{"compound": "(010)-oriented Ti7HfN4 surface", "space_group": "Imm2", "system": "thickness t = 6.9 Å", "method": "HISS", "theoretical bandgap [eV]": 0.00}
{"compound": "(11-20)-oriented CuYSi surface", "space_group": "P63/mmc", "system": "thickness t = 6.1 Å", "method": "DFT-HSE06", "theoretical bandgap [eV]": 0.00}
{"compound": "(110)-oriented In2IrBa surface", "space_group": "Cmcm", "system": "thickness t = 4.1 Å", "method": "DFT-PBEsol", "theoretical bandgap [eV]": 0.00}
{"compound": "(100)-oriented Pt2TiScCa surface", "space_group": "I-4m2", "system": "thickness t = 13.1 Å", "method": "rev-vdW-DF2", "theoretical bandgap [eV]": 0.00}
{"compound": "Hf3RhCu2", "space_group": "P4/mmm", "method": "HSE12", "theoretical bandgap [eV]": 0.00}
{"compound": "Ta5W4Ru", "space_group": "P4/mmm", "system": "(110) surface, 4.5 Å film", "method": "DFT-r2SCAN", "theoretical bandgap [eV]": 0.00}
{"compound": "Ti2CuAl3", "space_group": "P63/mmc", "system": "(10-10) surface, 13.3 Å film", "method": "r2SCAN+D3(BJ)", "theoretical bandgap [eV]": 0.00}
{"compound": "MgBe2S3", "space_group": "Cc", "system": "(010) surface, 5.5 Å film", "method": "GW (G₀W₀@PBEsol)", "theoretical bandgap [eV]": 5.03}
{"compound": "BiYO4", "space_group": "I41/amd", "method": "M08-SO", "theoretical bandgap [eV]": 5.53}
{"compound": "Te (tellurium)", "space_group": "Pm-3m", "system": "(001) surface, thickness t = 9.7 Å", "method": "DFT-HSE06", "theoretical bandgap [eV]": 0.00, "experiment": "bulk Te (P3121): band gap = 0.32 eV (300 K, direct)"}
{"compound": "(110)-oriented Ag3RbTe2 surface", "space_group": "C2/m", "system": "thickness t = 13.0 Å", "method": "DFT-HSE06", "theoretical bandgap [eV]": 1.46}
{"compound": "SrSeO4 (strontium selenate)", "space_group": "Cmcm", "method": "r2SCAN+D3(BJ)-ATM", "theoretical bandgap [eV]": 4.70}
{"compound": "CsCu2Cl2I", "space_group": "P21/m", "method": "HSE12s", "theoretical bandgap [eV]": 3.79}
{"compound": "CeNiAl3Si", "space_group": "Cm", "method": "DFT-HSE06", "theoretical bandgap [eV]": 0.00}
{"compound": "(010)-oriented monoclinic TbHO2 surface", "system": "thickness t = 3.6 Å", "method": "GAM", "remark": "doubtful: the gap is so narrow that the bands may be crossed or inverted", "theoretical bandgap [eV]": 0.05}
{"compound": "Pd2ZrSr", "space_group": "P4/mmm", "method": "mBEEF", "theoretical bandgap [eV]": 0.00}
{"compound": "Al3PAs2", "space_group": "I-4m2", "system": "(100) surface, 4.0 Å film", "method": "HSE12", "theoretical bandgap [eV]": 2.92}
{"compound": "Mg2SiO4 (magnesium orthosilicate)", "space_group": "Fddd", "method": "DFT-HSE06", "theoretical bandgap [eV]": 6.02, "experiment": "Mg2SiO4 (forsterite, Pnma): band gap = 8.7 eV (300 K, normal-incidence specular reflectance)"}
{"compound": "MgTeO4", "space_group": "P2/c", "method": "RS-DDH", "theoretical bandgap [eV]": 4.62}
{"compound": "BiAu2Sr2", "system": "thin (110)-oriented layer, around 14 Å in thickness, indices relative to the ordered structure's axes", "method": "DFT-PBEsol", "theoretical bandgap [eV]": 0.00}
{"compound": "(100)-oriented Pt2CoRh6 surface", "space_group": "C2/m", "system": "thickness t = 5.4 Å", "method": "PBEsol+DMFT", "theoretical bandgap [eV]": 0.00}
{"compound": "NiIrO4", "system": "thin (010)-oriented layer, ~12 Å thick ({110} of the parent tetragonal lattice), outermost O replaced by N", "method": "DFT-HSE06", "theoretical bandgap [eV]": 0.00}
{"compound": "(110)-oriented RhIr surface", "space_group": "Pmmn", "system": "thickness t = 4.4 Å", "method": "DFT-r2SCAN", "theoretical bandgap [eV]": 0.00}
{"compound": "(001)-oriented NiIr surface", "space_group": "I41/amd", "system": "thickness t = 9.3 Å", "method": "MS-B86bl", "theoretical bandgap [eV]": 0.00}